Crystal; Case; Functional; Remark; Result
bare W2N(001) crystallizing in the tetragonal β-Mo2N type; ordered monolayer of the phosphonic acid C6H7O3P (R-PO(OH)2 → RPO3H* + ½ H2, R = phenyl), 3.64 molecules per nm², 2 per cell; rev-vdW-DF2; "not checked against measurements; the uncoated surface has a lower, rebuilt form"; "energy change per molecule on reaction of the gas with the uncoated surface (negative if energy is released) -3.79 eV; SAM formation energy per area vs the unfunctionalized surface and gas-phase precursor (favorable when negative) -13.8 eV/nm²"
clean Au(111); ordered monolayer of the alcohol C10H5F17O (R-OH → RO* + ½ H2, R = 1H,1H,2H,2H-perfluorodecyl), 3.43 molecules per nm², 1 per cell; optB88-vdW on rev-vdW-DF2 geometries; "not checked against measurements; without the herringbone reconstruction"; energy change per molecule on reaction of the gas with the uncoated surface (negative if energy is released) -0.33 eV
bare (100)-oriented MgO surface; ordered monolayer of the phosphonic acid C4H11O3P (R-PO(OH)2 → RPO3H* + H*, R = butyl, H* on a surface anion), 3.25 molecules per nm², 2 per cell; rev-vdW-DF2; not checked against measurements; "energy change per molecule on reaction of the gas with the uncoated surface (negative if energy is released) -2.54 eV; SAM formation energy per area vs the unfunctionalized surface and gas-phase precursor (favorable when negative) -8.3 eV/nm²"
bare (110)-oriented RuAl surface; ordered monolayer of the sulfonic acid C12H26O3S (R-SO3H → RSO3* + ½ H2, R = dodecyl), 3.99 molecules per nm², 1 per cell; r2SCAN+rVV10 on rev-vdW-DF2 geometries; "not checked against measurements; r2SCAN+rVV10's magnetism here may be an artefact"; "energy change per molecule on reaction of the gas with the uncoated surface (negative if energy is released) -2.65 eV; Φ_bare 4.81 eV"
4H-SiC (0001) bearing a single OH on each uppermost Si atom; ordered monolayer of the aminosilane C16H37NSi (O-H* + R-SiMe2(NMe2) → O-SiMe2R* + HNMe2, R = dodecyl), 2.04 molecules per nm², 1 per cell; optB88-vdW on rev-vdW-DF2 geometries; "not checked against measurements; on the hexagonally stacked one of this polytype's two terraces"; energy change per molecule on reaction of the gas with the uncoated surface (negative if energy is released) -1.65 eV
clean Ni(111); ordered monolayer of the amine C18H39N (R-NH2 → RNH2*, R = octadecyl), 5.5 molecules per nm², 2 per cell; optB88-vdW on rev-vdW-DF2 geometries; not checked against measurements; energy change per molecule on reaction of the gas with the uncoated surface (negative if energy is released) -2.84 eV
bare β-Ga2O3(010); ordered monolayer of the sulfonic acid C6H6O3S (R-SO3H → RSO3* + H*, R = phenyl, H* on a surface anion), 1.46 molecules per nm², 1 per cell; BEEF-vdW on rev-vdW-DF2 geometries; "not checked against measurements; the uncoated surface has a lower, rebuilt form"; energy change per molecule on reaction of the gas with the uncoated surface (negative if energy is released) -3.25 eV
clean Ta(110); ordered monolayer of C6H6O (R-OH → RO* + ½ H2, R = phenyl), 3.72 molecules per nm², 2 per cell; r2SCAN+rVV10 on rev-vdW-DF2 geometries; "not checked against measurements; a ring has leant over, and binds through its carbons"; energy change per molecule on reaction of the gas with the uncoated surface (negative if energy is released) -3.22 eV
bare tetragonal SrTiO3(001), TiO2-ended; ordered monolayer of the amine C8H19N (R-NH2 → RNH2*, R = octyl), 3.3 molecules per nm², 1 per cell; rev-vdW-DF2; not checked against measurements; "energy change per molecule on reaction of the gas with the uncoated surface (negative if energy is released) -1.75 eV; SAM formation energy per area vs the unfunctionalized surface and gas-phase precursor (favorable when negative) -5.8 eV/nm²"
bare Cu(100); ordered monolayer of the carboxylic acid C8H8O2 (R-COOH → RCOO* + ½ H2, R = benzyl), 5.26 molecules per nm², 2 per cell; optB88-vdW on rev-vdW-DF2 geometries; not checked against measurements; energy change per molecule on reaction of the gas with the uncoated surface (negative if energy is released) -1.42 eV
Si(111), with one H on each top Si atom; ordered monolayer of the alkene C8H7F9 (Si-H* + R-CH=CH2 → Si-CH2CH2R*, R = 1H,1H,2H,2H-perfluorohexyl), 2.61 molecules per nm², 1 per cell; r2SCAN+rVV10 on rev-vdW-DF2 geometries; not checked against measurements; energy change per molecule on reaction of the gas with the uncoated surface (negative if energy is released) -1.93 eV
clean Ir(111); ordered monolayer of the sulfonic acid C12H26O3S (R-SO3H → RSO3* + ½ H2, R = dodecyl), 4.49 molecules per nm², 2 per cell; BEEF-vdW on rev-vdW-DF2 geometries; "not checked against measurements; a thicker slab probably binds a little more strongly"; energy change per molecule on reaction of the gas with the uncoated surface (negative if energy is released) -1.27 eV
bare wurtzite ZnO(10-10); ordered monolayer of the amine C8H19N (R-NH2 → RNH2*, R = octyl), 2.98 molecules per nm², 1 per cell; r2SCAN+rVV10 on rev-vdW-DF2 geometries; not checked against measurements; energy change per molecule on reaction of the gas with the uncoated surface (negative if energy is released) -2.20 eV
clean Pt(111); ordered monolayer of the amine C10H6F17N (R-NH2 → RNH2*, R = 1H,1H,2H,2H-perfluorodecyl), 2.5 molecules per nm², 1 per cell; r2SCAN+rVV10 on rev-vdW-DF2 geometries; not checked against measurements; "energy change per molecule on reaction of the gas with the uncoated surface (negative if energy is released) -2.37 eV; Φ_bare 5.84 eV"
clean Nb(110); ordered monolayer of the carboxylic acid C13H26O2 (R-COOH → RCOO* + ½ H2, R = dodecyl), 3.72 molecules per nm², 2 per cell; BEEF-vdW on rev-vdW-DF2 geometries; "not checked against measurements; a carboxylate has bent over, and binds through its carbon too"; energy change per molecule on reaction of the gas with the uncoated surface (negative if energy is released) -3.45 eV
clean Co(0001); ordered monolayer of the amine C10H6F17N (R-NH2 → RNH2*, R = 1H,1H,2H,2H-perfluorodecyl), 3.81 molecules per nm², 2 per cell; r2SCAN+rVV10 on rev-vdW-DF2 geometries; not checked against measurements; "energy change per molecule on reaction of the gas with the uncoated surface (negative if energy is released) -1.86 eV; Φ_bare 5.12 eV"
hydroxylated m-HfO2(001), 7.6 bridging OH groups per nm²; ordered monolayer of the silanetriol C8H20O3Si (O-H* + R-Si(OH)3 → O-Si(OH)2R* + H2O, R = octyl), 3.79 molecules per nm², 1 per cell; BEEF-vdW on rev-vdW-DF2 geometries; "not checked against measurements; the silanes aren't cross-linked"; energy change per molecule on reaction of the gas with the uncoated surface (negative if energy is released) -1.05 eV
pristine (110) surface of rutile GeO2; ordered monolayer of the sulfonic acid C12H26O3S (R-SO3H → RSO3* + H*, R = dodecyl, H* on a surface anion), 4.2 molecules per nm², 3 per cell; BEEF-vdW on rev-vdW-DF2 geometries; "not checked against measurements; sensitive to the slab's thickness; not every molecule is bonded to the surface"; energy change per molecule on reaction of the gas with the uncoated surface (negative if energy is released) -2.04 eV
bare CoSi2(111), ending in a Si-Co-Si trilayer; ordered monolayer of the amine C4H11N (R-NH2 → RNH2*, R = butyl), 3.28 molecules per nm², 2 per cell; optB88-vdW on rev-vdW-DF2 geometries; "not checked against measurements; not every molecule is bonded to the surface"; energy change per molecule on reaction of the gas with the uncoated surface (negative if energy is released) -1.24 eV
bare Pd(111); ordered monolayer of the amine C18H39N (R-NH2 → RNH2*, R = octadecyl), 3.81 molecules per nm², 1 per cell; optB88-vdW on rev-vdW-DF2 geometries; "not checked against measurements; r2SCAN+rVV10's magnetism here may be an artefact"; energy change per molecule on reaction of the gas with the uncoated surface (negative if energy is released) -3.09 eV
bare Ag(111); ordered monolayer of the carboxylic acid C7H5F9O2 (R-COOH → RCOO* + ½ H2, R = 1H,1H,2H,2H-perfluorohexyl), 3.47 molecules per nm², 1 per cell; BEEF-vdW on rev-vdW-DF2 geometries; not checked against measurements; "energy change per molecule on reaction of the gas with the uncoated surface (negative if energy is released) -0.59 eV; Φ_bare 4.63 eV"
bare (10-10)-oriented AlN surface; ordered monolayer of the amine C8H19N (R-NH2 → RNH2*, R = octyl), 3.24 molecules per nm², 1 per cell; optB88-vdW on rev-vdW-DF2 geometries; "not checked against measurements; protons moved, so the layer isn't quite the equation's product"; energy change per molecule on reaction of the gas with the uncoated surface (negative if energy is released) -3.41 eV
clean Rh(111); ordered monolayer of the amine C8H19N (R-NH2 → RNH2*, R = octyl), 5.36 molecules per nm², 1 per cell; rev-vdW-DF2; not checked against measurements; "energy change per molecule on reaction of the gas with the uncoated surface (negative if energy is released) -1.53 eV; SAM formation energy per area vs the unfunctionalized surface and gas-phase precursor (favorable when negative) -8.2 eV/nm²; Φ_bare 5.46 eV"
clean Ru(0001); ordered monolayer of the carboxylic acid C19H38O2 (R-COOH → RCOO* + ½ H2, R = octadecyl), 3.97 molecules per nm², 1 per cell; rev-vdW-DF2; not checked against measurements; "energy change per molecule on reaction of the gas with the uncoated surface (negative if energy is released) -2.77 eV; SAM formation energy per area vs the unfunctionalized surface and gas-phase precursor (favorable when negative) -11.0 eV/nm²; Φ_bare 5.37 eV"